DFT results

Crystal & Case & Theory & Result \\
\hline
second transition state in the aqueous cleavage of the Si-O bond of Si(OSiH3)2(CH3)-OSiH3 (a cluster model of a low-k organosilicate) by NH3 & 3 further explicit waters, etchant at 1 mol/L, associative path; at this point: Si-O breaks & ωB97M-V/SMD//B3LYP-D4 & Si-O Wiberg bond order (bond to the leaving group) 0.17; intrinsic atomic orbital charge on the central Si 1.78 e; intrinsic atomic orbital charge on the leaving O -1.03 e \\
beta-Si3N4 & C_Si-O_N associate, charge 0, spin 1/2, on the N site with 3 Si at a mean 1.73 Å, about Cs symmetry, nucleus: N with 1 C at 1.46 Å and 2 Si at 1.76 to 1.78 Å, 1.46 Å from the atom with the most spin, mean of 2 alike & HSE & principal ¹⁴N hyperfine value (smallest in size) 2.52 MHz; principal ¹⁴N hyperfine value (middle in size) 2.74 MHz; principal ¹⁴N hyperfine value (largest in size) 10.6 MHz; core-polarization part of the isotropic ¹⁴N hyperfine coupling -1.35 MHz \\